- cyclo[CCCH2CH2CCCH2CH2] adsorbed on Ir(100): rev-vdW-DF2 shortest bond from adsorbate C to surface Ir 2.12 Å, longest C-C bond length within the adsorbate 1.60 Å